First-principles data

formula; space group; case; functional; result
MgAl2; P-3m1; -; LDA; density of states within about 0.4 eV of the Fermi level 0.423 states/eV per atom
CuAl3; P-3m1; -; PBEsol; density of states within about 0.4 eV of the Fermi level 0.335 states/eV per atom
Ni3IrSi4; Pm; -; RPBE; density of states within about 0.4 eV of the Fermi level 0.286 states/eV per atom
zincblende Sn0.5Ge0.5; -; -; PBE; density of states within about 0.4 eV of the Fermi level 0.071 states/eV per atom
Zr2NbMoN4; Pmm2; tantalum-for-niobium substitution, 1/4 substitution; r2SCAN+rVV10; density of states within about 0.4 eV of the Fermi level 0.370 states/eV per atom
WMoCuAl5; Cmmm; neutral interstitial nitrogen atom, +1.5% biaxial epitaxial strain on (110) (ordered-phase indexing), 32-atom simulation cell; rev-vdW-DF2; density of states within about 0.4 eV of the Fermi level 0.221 states/eV per atom
HfTiN2; P4/mmm; -; LDA; density of states within about 0.4 eV of the Fermi level 0.392 states/eV per atom
HfZrCN; P3m1; tungsten-for-zirconium substitution, with 25% tungsten; LDA; density of states within about 0.4 eV of the Fermi level 0.269 states/eV per atom
MnCoBi2Sb2; Pm; -; PBEsol; "density of states within about 0.4 eV of the Fermi level 0.590 states/eV per atom; spin polarisation near the Fermi level -18.72 %; largest spin moment on one atom 3.269 μB"
Ir3Te2Se4; Cm; -; PBEsol; "density of states within about 0.4 eV of the Fermi level 0.230 states/eV per atom; energy of mixing from IrTe2 and IrSe2 in the C2/m structure -0.292 meV/atom"
Hf3Nb3C5; Cm; boron-for-carbon substitution (site 1 of 3), with 20% boron; SCAN; density of states within about 0.4 eV of the Fermi level 0.325 states/eV per atom
IrCoNiAl3; P4mm; Ge substituting for Al (next to 6 Al, 4 Ir and 4 Ni), 16.7% Ge; PBE; "density of states within about 0.4 eV of the Fermi level 0.424 states/eV per atom; spin polarisation near the Fermi level 2.08 %; net spin moment of the cell 0.979 μB; largest spin moment on one atom 0.485 μB"